Computed values

HSEsol predicts that ordered In0.25Ga0.75P [P3m1, No. 156] (-3% (10-10) biaxial strain) has a calculated band gap of 1.29 eV.
PBEsol predicts that NaAu3ZrTe4 [P-42m] has a calculated band gap of 0.59 eV.
HSE06 gives Cd2OTe [I-42d, No. 122] (+1.5% (100) biaxial strain) a calculated band gap of 0.44 eV.
HSE06@PBE gives SnGe4Si7 [Cm, No. 8] a calculated band gap of 0.76 eV.
HSE06 gives VGaS4 [Pnc2, No. 30] (remark: doubtful: this method may have relaxed the cell to another structure than the given one) a calculated band gap of 0.63 eV.
r²SCAN+rVV10 predicts that C26H10N4 [P-1, No. 2] (at a pressure of 4 GPa) has a calculated band gap of 0.46 eV.
HISS gives delafossite InCuO2 [R-3m, No. 166] ([1-100]–[11-20] shear strain: +1.5%) a calculated band gap of 2.67 eV.
HSE06 predicts that ScSrBaSbO6 [R3, No. 146] (constrained to the BaSrScBiO6 lattice) has a calculated band gap of 5.08 eV.
PBE0 gives BaSrTl2I6 [R3] (+1.5% uniaxial strain along [0001]) a calculated band gap of 4.90 eV.
HSE06 gives Al3InBP5 [R3m, No. 160] (constrained to the InAl3BAs5 lattice) a calculated band gap of 0.97 eV.
HSE06 gives Sn2CaTe3 [P-3m1, No. 164] (+2% biaxial strain parallel to (0001), zero out-of-plane strain) a calculated band gap of 1.01 eV.
HSE06 gives CaAuZn [Pnma] a calculated band gap of 0.00 eV.
HSE06 gives WMg4Te3O16 [C2, No. 5] (-1% (001) biaxial strain) a calculated band gap of 4.30 eV.
PBEsol gives delta3-MoN a calculated band gap of 0.00 eV. Measurements on MoN (P63mc) find a band gap of 0 eV (hexagonal, ordered, a metal, no gap).
GAM predicts that ZnFe2CrN [P4/mmm, No. 123] has a calculated band gap of 0.00 eV.
r2SCAN predicts that HfTaNb2Ni4Si8 [I4mm] (no spin) has a calculated band gap of 0.00 eV.